We ran PET-MAD (a learned potential, unrelaxed) on Sn replacing Ge in layer 2 at an amorphous Ti0.33(Si,Ge)0.67 contact to Si0.5Ge0.5 (sample 4, site 4, nearest neighbours: 1 Ti, 3 Ge, 1 Si) and found that its segregation energy E_seg from the bulk is -0.021 eV.
When the P-for-Si substitution on the amorphous side of the Ti0.50(Si,Ge)0.50/Si0.5Ge0.5 junction (sample 12, site 6, local environment: 4 Ti, 1 Ge, 1 Si) is calculated with r²SCAN (our DFT code, unrelaxed), the segregation energy E_seg from the bulk is -1.27 eV and the n-SBH change is -0.0498 eV.
When substitutional P on Si site 3 of plane 3, with 4 Si nearest neighbors, in sample 2 of an amorphous Co0.50Si0.50 contact to Si is calculated with r²SCAN (VASP, relaxed), the segregation energy E_seg from the bulk is -0.635 eV, the n-SBH change is -0.592 eV and the dopant-induced volume change is 0.0846 Å^3.
We ran r²SCAN (VASP, relaxed) on substitutional B on Si site 4 of plane 3, with 4 Si nearest neighbors, in sample 1 of an amorphous Zr0.50Si0.50 contact to Si and found that its segregation energy E_seg from the bulk is -0.0308 eV, its n-SBH change is 0.500 eV and its dopant-induced volume change is -12.2 Å^3.
We ran r²SCAN (VASP, relaxed) on Al for Si in the film (site 1, with 2 Ti and 4 Si as neighbours) at a contact of amorphous Ti0.50Si0.50 on Si, sample 6 and found that its segregation energy E_seg from the bulk is -1.20 eV, its n-SBH change is 0.108 eV and its dopant-induced volume change is 3.25 Å^3.
When a-Ti0.50Si0.50/Si contact sample #23 with Si-site Se in the film (site #11, neighbors 6 × Ti, 3 × Si) is calculated with r²SCAN (VASP, relaxed), the segregation energy E_seg from the bulk is -0.941 eV, the n-SBH change is 0.0125 eV and the dopant-induced volume change is 3.96 Å^3.
We ran HSE06 (our DFT code, unrelaxed) on As substituting for Ge in plane 5 (site 3, 3 Ge and 1 Si neighbors) at the a-Ti0.50(Si,Ge)0.50/Si0.5Ge0.5 interface, sample 9 and found that its segregation energy E_seg from the bulk is -0.173 eV and its n-SBH change is -0.940 eV.
We ran r²SCAN (VASP, relaxed, spin orbit: False) on a-Ti0.50Si0.50/Si contact sample #19 with Si-site Sn in the film (site #4, neighbors 4 × Ti, 2 × Si) and found that its segregation energy E_seg from the bulk is 0.319 eV, its n-SBH change is 0.116 eV and its dopant-induced volume change is 13.0 Å^3.
When a-Ti0.50Si0.50/Si (wide contact sample 6, dopant: Ga_Si, plane 3, site 1, NN: 4 Si) is calculated with HSE06+SOC, the segregation energy E_seg from the bulk is -0.648 eV and the n-SBH change is 0.298 eV.
We ran r²SCAN (our DFT code, unrelaxed) on substitutional As on Si site 1 of plane 2, with 4 Si nearest neighbors, in sample 1 of an amorphous Ti0.50Si0.50 contact to Si and found that its segregation energy E_seg from the bulk is -0.536 eV and its n-SBH change is -0.200 eV.
We ran PET-MAD (a learned potential, unrelaxed) on Sb_Si at the a-Ti0.33(Si,Ge)0.67/Si0.5Ge0.5 contact (sample 3, plane 4, site 1, neighbours: 2 Ge, 2 Si) and found that its segregation energy E_seg from the bulk is 0.0308 eV.
We ran r²SCAN (VASP, relaxed) on substitutional P on Si site 4 of plane 2, with 4 Si nearest neighbors, in sample 2 of an amorphous Pt0.50Si0.50 contact to Si and found that its segregation energy E_seg from the bulk is -0.916 eV, its n-SBH change is -0.413 eV and its dopant-induced volume change is 0.183 Å^3.